Calculated properties

Q: What does DFT (r2SCAN) give for a neutral vacancy on the Ge sublattice (VGe) (site 2 of 5) in Ge5Si (P63mc, hexagonal) (36-atom cell, Ge-rich) (remark: doubtful: it includes the strain energy of another functional's geometry)?
A: The formation energy is 3.09 eV.